DFT results

Formula, System, Theory, Remark, Result
amorphous SiO2 with 4.1 OH per nm², "reaction O-H* + Hf(OiPr)4 → O-Hf(OiPr)3* + iPrOH (Hf(OiPr)4 = tetraisopropoxohafnium) at a full inhibitor layer of bis(dimethylamino)dimethylsilane (bound by SiMe2(NMe2)2 + H* → SiC4H12N* + C2H7N; 2.1 per nm²), less one molecule per cell,, 1.45 nm² cell, gas at 10 Pa", transition-state theory on ωB97M-V//r2SCAN+rVV10, not checked against measurements; an unconfirmed saddle; crowded by its periodic images; one patch of a glass that a learned potential made; the reference layer relaxed to a lower form; the slab has a lower form; with estimated vibrations, kB T² d ln k/dT for the reaction from the adsorbed state at 250 °C 0.10 eV; log10 of the rate constant from the adsorbed state in s⁻¹ at 250 °C 10.5
"amorphous Si₃N₄ film surface with NH₂ and NH site densities of 4.3 and 4.3 nm⁻², respectively", "reaction N-H* + Ru(EtCp)2 → N-Ru(EtCp)* + EtCpH (Ru(EtCp)2 = bis(ethylcyclopentadienyl)ruthenium) at a full inhibitor layer of hexafluoroacetylacetone (enol) (bound by Hhfac + NH2* → C5HO2F6* + NH3; 1.7 per nm²), less one molecule per cell,, in-plane cell area 1.16 nm², pressure of the gas 10 Pa", transition-state theory on r2SCAN+rVV10, not checked against measurements; its edge-sharing tetrahedra may be unusually reactive; one patch of a glass that a learned potential made; the slab has a lower form; with estimated vibrations, "kB T² d ln k/dT for the reaction from the adsorbed state at 250 °C 2.52 eV; log10 of the prefactor of the reaction from the adsorbed state in s⁻¹ at 250 °C 12.9; log10 of the rate constant from the adsorbed state in s⁻¹ at 250 °C -11.4; log10 of the rate constant of the reverse reaction in s⁻¹ at 250 °C 5.7; kB T² d ln k_des/dT for the gaseous product at 250 °C 1.23 eV; log₁₀ of the Arrhenius prefactor for desorption of the gaseous reaction product, in s⁻¹, at 250 °C 18.4"